First-principles data

HfHNF(a) → HfNF(a) + H(a) on HfN(100)-Hf/N by rev-vdW-DF2 => Hf-H distance in the transition state (breaking bond) 3.43 Å, magnitude of the transition state's imaginary frequency (rigid slab) 347 cm-1, net Bader charge on the adsorbate in the transition state -1.40 e, zero-point correction to the forward barrier -0.06 eV